{"compound": "monoclinic BiSbTe3", "space_group": "C2", "method": "PBEsol", "formation energy [eV per atom]": -0.1}
{"compound": "orthorhombic ordered W0.5Mo0.5O3", "space_group": "Pmma", "system": "ordered Pmma structure with 33% unlike-atom pairs", "method": "vdW-DF2", "formation energy [eV per atom]": -2.4}
{"compound": "hexagonal PtPdGe", "space_group": "P-62m", "method": "SevenNet-l3i5 (machine-learned potential)", "formation energy [eV per atom]": -0.5}
{"compound": "monoclinic ordered MoS1.5Se0.5", "space_group": "P2/m", "method": "LDA", "remark": "doubtful: it includes the strain energy of another functional's geometry", "formation energy [eV per atom]": -1.0}
{"compound": "SnSiGe2", "space_group": "Cm", "method": "BLYP", "remark": "doubtful: it includes the strain energy of another functional's geometry", "formation energy [eV per atom]": 0.1}
{"compound": "cubic ordered InSb0.75P0.25", "space_group": "P-43m", "method": "AM05", "formation energy [eV per atom]": -0.1}
{"compound": "orthorhombic LaLuZr2O7", "space_group": "Imma", "method": "PBEsol", "formation energy [eV per atom]": -3.5}
{"compound": "Sc3AlN4", "space_group": "P4/mmm", "method": "r2SCAN", "formation energy [eV per atom]": -1.9}
{"compound": "monoclinic RuNi3Si8", "space_group": "C2/m", "method": "PBE", "remark": "doubtful: it includes the strain energy of another functional's geometry", "formation energy [eV per atom]": -0.4}
{"compound": "trigonal ordered Hg0.5Zn0.5S", "space_group": "P3m1", "system": "ordered P3m1 structure with 38% unlike-atom pairs", "method": "PBEsol", "formation energy [eV per atom]": -0.5}
{"compound": "In6PAs5", "space_group": "P3m1", "method": "PET-OMAD-S (machine-learned potential)", "formation energy [eV per atom]": -0.2}
{"compound": "rhombohedral Pb5C4Ge", "space_group": "R3m", "method": "MACE-MPA-0 (machine-learned potential)", "remark": "doubtful: it includes the strain energy of another functional's geometry", "formation energy [eV per atom]": 1.2}
{"compound": "orthorhombic Al4Ga2PNAs4", "space_group": "C222", "method": "PBE", "formation energy [eV per atom]": -0.5}
{"compound": "hexagonal Mn3Co3AsP2", "space_group": "P-6", "method": "PET-OMat-S (machine-learned potential)", "formation energy [eV per atom]": -0.5}
{"compound": "trigonal Nb3VC2N2", "space_group": "P3m1", "method": "PBE", "remark": "doubtful: it includes the strain energy of another functional's geometry", "formation energy [eV per atom]": -0.7}
{"compound": "monoclinic BaNi2GeAs", "space_group": "C2/m", "system": "ordered C2/m structure with 56% unlike-atom pairs", "method": "WC", "remark": "doubtful: it includes the strain energy of another functional's geometry", "formation energy [eV per atom]": -0.6}
{"compound": "tetragonal Ca3O2Se", "space_group": "I4/mmm", "method": "PBEsol", "formation energy [eV per atom]": -2.4}
{"compound": "monoclinic Ag10CoPb3O12", "space_group": "C2", "method": "PBE+U", "formation energy [eV per atom]": -0.8}
{"compound": "Al4NPAs2", "space_group": "Pmm2", "method": "LDA", "remark": "doubtful: it includes the strain energy of another functional's geometry", "formation energy [eV per atom]": 0.0}
{"compound": "Al4PN3", "space_group": "Cm", "method": "PBEsol", "formation energy [eV per atom]": -1.0}
{"compound": "orthorhombic BaPbPBr", "space_group": "Pmm2", "method": "AM05", "formation energy [eV per atom]": -0.8}
{"compound": "Pr5Mn11Ni6", "space_group": "Cmmm", "method": "PBE", "formation energy [eV per atom]": 0.1}
{"compound": "rhombohedral ScYO3", "space_group": "R3c", "method": "r2SCAN", "remark": "doubtful: it includes the strain energy of another functional's geometry", "formation energy [eV per atom]": -3.9}
{"compound": "monoclinic Sc2YN3", "space_group": "C2/m", "method": "r²SCAN+rVV10", "remark": "doubtful: it includes the strain energy of another functional's geometry", "formation energy [eV per atom]": -2.2}